r²SCAN gives NbNi4Rh in F-43m a shear elastic modulus of 124 GPa and a modulus of elasticity of 319 GPa.

PBEsol gives a dilute solid solution of sulfur in scandium monocarbide in Pnma, #62 a heat of solution of sulfur on the carbon sublattice of -1.57 eV, an enthalpy of solution of S substituting for C at the solubility limit of 2.36 eV and a relaxation volume of S on the C site of 7.8 Å3.

r²SCAN gives Ti2MnCo5B2 in P4/mbm a largest site-resolved magnetic moment of 3.32 Bohr magnetons, a μ_0M_s of 0.60 T, a magnitude of the spin polarisation P at the Fermi energy of 56 % and an energy of the lowest non-ferromagnetic order relative to the ferromagnetic state of 11 meV per magnetic atom.

the study of a defect (r2SCAN+rVV10, against HSE06's band edges) predicts that an interstitial Cu atom in Bi10Ca2O17 in P1, #1 has a ΔH_f of the defect at E_F = E_VBM + E_g/2 in its most favorable growth limit of 0.68 eV and a Cu_i formation energy (E_F at midgap, elemental Cu reference) of 0.68 eV.

HSE06 predicts that Cd4Se3S in Pmn21, #31 has a calculated bandgap energy of 1.68 eV.

r²SCAN predicts that Ga3Co4Nb in Im-3m, #229 has a net magnetic moment μ of 0.00 μB/atom.

r²SCAN gives interstitial B in Hf3Ge2 in P4/mbm an E_b of one added B atom of 0.45 eV, an effective volume of one added boron atom of 5.7 Å3 and a change in total magnetic moment of the cell on adding one B atom of 0.00 Bohr magnetons.

r²SCAN gives a (150) slab of In4AgCa in Cmcm, #63 a surface energy per unit area of 0.62 J m-2.

an independent-particle absorption spectrum (r2SCAN, shifted to HSE06's gap) predicts that Sn3Sr14As12 in R3, #146 (gap: HSE06, wavelength: 589, thickness: 500) has a calculated blueshift of the optical absorption onset from the electronic band gap of 0.05 eV, a RI at 589 nm of 3.91 and a 589 nm birefringence of 0.721.

HSE06 gives sodium tetratellurite in P-1, #2 a calculated bandgap energy of 4.25 eV.

r2SCAN, against HSE06's band edges predicts that Na substituting for Ca in AgLaCa2F8 in I4/mmm, #139 has a depth of the defect's deepest level from the nearer band edge of 2.24 eV, an acceptor level above the VBM of 2.24 eV, a classical energy barrier to non-radiative capture at the defect of 0.37 eV and an acceptor PL peak energy of 1.59 eV.

HSE06 predicts that SrAlF5 in P21/c has a calculated direct gap E_g^dir of 9.84 eV and a calculated SOC-corrected band gap of 9.82 eV.